Computed values

Task: estimate the r2SCAN result for Tl5Si2 (P-3m1).
Answer: net magnetic moment μ 0.00 μB/atom

Q: What does r2SCAN+U+rVV10 give for NiBi$_{2}$O$_{5}$ (P2$_{1}$/c, no. 14)?
A: The net magnetic moment μ is 0.00 μB/atom.

Q: What does r2SCAN give for Ir$_{2}$AlFe$_{3}$O$_{9}$ (P6$_{3}$/mcm, no. 193) (remark: the magnetic order is undecided)?
A: The net magnetic moment μ is 0.33 μB/atom.

Task: estimate the r2SCAN+rVV10 result for Ga2SbAs3 (P31).
Answer: net magnetic moment μ 0.00 μB/atom

Q: What does HSE06+D3 give for NiZrSe5 (Pmn21) (remark: the magnetic order is undecided)?
A: The net magnetic moment μ is 0.00 μB/atom.

Q: What does r2SCAN give for Ti4CoIr (P4/mmm) (remark: the magnetic order is undecided)?
A: The net magnetic moment μ is 0.00 μB/atom.

Q: What does r2SCAN give for MoSc$_{2}$N$_{3}$ (C222, no. 21)?
A: The net magnetic moment μ is 0.00 μB/atom.

Q: What does r2SCAN give for strontium carbonate (C2/c, no. 15)?
A: The net magnetic moment μ is 0.00 μB/atom.

Task: estimate the HSEsol result for GaCsSe$_{2}$-mC16.
Answer: net magnetic moment μ 0.00 μB/atom

Task: estimate the r2SCAN+U result for AlFe$_{3}$O$_{6}$ (Pna2$_{1}$, no. 33).
Answer: net magnetic moment μ 0.00 μB/atom

Q: What does r2SCAN+rVV10 give for Al$_{2}$SeF$_{4}$ (P2/m, no. 10)?
A: The net magnetic moment μ is 0.00 μB/atom.

Task: estimate the r2SCAN result for Be$_{2}$Cu$_{2}$GeO$_{5}$ (P2$_{1}$/m, no. 11).
Answer: net magnetic moment μ 0.00 μB/atom

Task: estimate the r2SCAN+rVV10 result for CdAg$_{2}$GeTe$_{4}$ (P$\bar{4}$2m, no. 111).
Answer: net magnetic moment μ 0.00 μB/atom

Task: estimate the r2SCAN result for ordered FeSn$_{0.5}$Ge$_{0.5}$ (P6mm, no. 183) (remark: the magnetic order is undecided).
Answer: net magnetic moment μ 0.00 μB/atom

Q: What does r2SCAN give for FeMgCsH$_{7}$ (C2, no. 5)?
A: The net magnetic moment μ is 0.00 μB/atom.

Task: estimate the r2SCAN result for MnTi$_{2}$Sb$_{3}$ (P6$_{3}$/mmc, no. 194).
Answer: net magnetic moment μ 0.67 μB/atom